Formula; Theory; Remark; Result
amorphous 36.1B₂O₃·39.5ZnO·24.5MgO; r2SCAN+rVV10; a learned potential made the glass; "density ρ 3.317 g/cc; Young's modulus E 75.6 GPa; average cation coordination number 3.81; avg. bond length 1.735 Å; formation energy per atom -2.38 eV per atom"
amorphous Ge₂₈Te₆₂Se₁₀; r2SCAN with HSE06's shift; "a learned potential made the glass; this method failed a lab check: Tauc gap, between like materials"; theoretical Tauc gap energy ET 0.663 eV
amorphous Si₇₄H₂₆ (ρ = 1.941 g/cm³); r2SCAN+rVV10; a learned potential made the glass; "Young's modulus E 68.6 GPa; ⟨CN⟩ 3.98; avg. bond length 2.361 Å; formation energy per atom 0.222 eV per atom; P -0.45 GPa"
amorphous 63ZnO·14SiO₂·14WO₃·9HfO₂; r2SCAN+rVV10; a learned potential made the glass; "density ρ 5.875 g/cc; Young's modulus E 91.6 GPa; average cation coordination number 4.53; avg. bond length 1.934 Å; formation energy per atom -2.21 eV per atom"